Formula, Symmetry, Functional, Cell parameter a [angstrom], Unit cell dimension b [angstrom], Lattice constant c [angstrom], ρ [g/cc], Average nearest-neighbor distance [angstrom]
Zn2Cd2MgO5, #8, HSE06 hybrid DFT, 5.864, 16.85, 3.351, 5.621, 2.022